At the PBE+U level, Gd4Ir7Ga6 in No. 229 shows a magnetic moment of 1.67 μB per atom.
At the rev-vdW-DF2 level, LiBiTeO6 in Imma (+1.5% biaxial strain in the (001) plane) shows a theoretical energy gap of 0.21 eV.
According to HSE06@PBE, PbTe in No. 194 has a theoretical energy gap of 1.46 eV. When PbTe (phase not stated) is measured, the band gap is 0.31 eV (298 K, direct, at L point).
At the LDA level, BaAg2Se2 in No. 139 shows a C33 of 104.9 GPa, a C44 of 21.09 GPa, a Hill-averaged Poisson ratio of 0.329, a longitudinal wave speed c_L in a polycrystal of 3.708 km/s, a shear sound speed (polycrystalline) of 1.874 km/s and a Debye temperature from elastic constants of 218.8 K.
At the r²SCAN level, HfZr2TiO8 in No. 121 (+1.5% uniaxial strain along [110]) shows a unit-cell parameter a of 5.031 Å, a lattice parameter c of 10.40 Å, a mass density of 6.772 g/cm3, a mean nearest-neighbour distance of 1.980 Å, a shortest Ti–X distance (X in the first shell) of 1.844 Å and a distance from titanium to the furthest atom in its first coordination sphere of 1.877 Å.
According to PBE, tetragonal BaFe2As2 (remark: doubtful) has a density of states at the Fermi level of 0.614 states/eV per atom.
At the SevenNet-0 (machine-learned potential) level, NbFe6Sn6 in No. 191 shows a frequency of the lowest Γ-point optical mode (negative values denote imaginary frequencies) of -49.27 cm⁻¹.
At the RPBE level, MgCdGe2P4 in No. 82 (+2.4% biaxial strain in the (001) plane) shows an average volume per atom of 23.8 Å3/atom.
At the PBE level, cubic perovskite CaSnO3 (remark: doubtful) shows a hole conductivity effective mass (directional harmonic mean) of 1.023 mₑ.
According to PET-OMAD-S (machine-learned potential), Sn2HfGeSi2N8 in No. 6 has an average volume per atom of 13.6 Å3/atom.
According to RPBE, LiAsO3 in No. 167 (+1.5% biaxial strain in the (0001) plane, other dimensions held) has a theoretical energy gap of 2.56 eV.
At the r²SCAN level, TiSiTe2 in No. 25 (remark: doubtful: it includes the strain energy of another functional's geometry) shows an E_f of -0.23 eV/atom.